Calculated properties

Compound  Symmetry  Case  Method  Result  experiment
HfN on 2.5 nm HfO2 and 0.5 nm SiO2, oxygen plane with 3 C, contact plane with 2 W, second plane with 1 C  -  -  drift-diffusion with the PBEsol/HSE06 barrier  threshold voltage 0.235 V; sheet carrier concentration in the channel 7.47 10¹²/cm²  -
Si: silicon with 2 B added and 3 Si removed, in charge state −1, structure cb8daf  -  -  Ours   (PBEsol)  E_rel (start = 0) -0.19 eV  -
SiC: 4H-SiC with 1 C and 1 N added, and 2 Si removed, structure fe1861  -  -  Ours   (PBEsol)  E_rel (start = 0) -6.98 eV  -
lithium sulfate  I-42m  -  r2SCAN  density ρ 2.28 g/cm^3; signed distance to the hull of all other phases (positive above) 8 meV per atom; E_coh 4.53 eV per atom  Li2SO4 (P21/c): density 2.22 g/cm³ (given as specific gravity)
(10-11)-oriented BiAgBa surface  P63/mmc  -  PBE  vacuum work function 2.72 eV  -
SnLaSb2  P4/nmm  -  r2SCAN  magnetization M 0.00 μB per atom  -
(0001)-oriented NbAsSeS surface  R-3m  -  r2SCAN  vacuum work function 5.88 eV  -
(10-1)-oriented TlKF2 surface  P21/c  -  r2SCAN+rVV10  surface energy per unit area 0.22 J m⁻²  -
Ga2In2AsSb3 on InAs at −0.5% strain, cation first  -  -  PBEsol  magnitude of the lattice strain in the barrier layer 2.39 %  -
C11b PdZr2  -  -  r2SCAN+rVV10  enthalpy of formation -0.49 eV per atom  -
ZrHfO2  P321  -  r2SCAN  magnetization M 0.00 μB per atom  -
LuI2  P-3m1  -  r2SCAN+rVV10  density ρ 7.02 g/cm^3; signed distance to the hull of all other phases (positive above) 138 meV per atom; E_coh 3.73 eV per atom; D(EF) 0.52 per eV per atom  -
zinc hexafluorostannate  R-3  -  HSE06  magnetization M 0.00 μB per atom  -
Cs2SnF6  P-3m1  -  r2SCAN  enthalpy of formation -3.02 eV per atom  -
CuYSe2  P3m1  H_i  the study of a defect (r2SCAN, against HSE06's band edges)  energy of formation of the defect with the Fermi energy at the gap centre, in the growth limit that favours it 1.80 eV; E_f(H_i⁺) at the VBM referenced to H2(g) 1.11 eV  -
CoKO2  P4/nmm  -  r2SCAN+rVV10  magnetization M 0.00 μB per atom  -